Calculated properties

At the vdW-DF2 level, trimethylindium (TMIn) adsorbed on a bare Ru(0001) slab (coverage 0.99 per nm², reacted: split into InCH3 (on Ru) and 2 × CH3 (on Ru), 2 In-C bonds opened) shows a shortest bond from adsorbate In to surface Ru of 2.79 Å.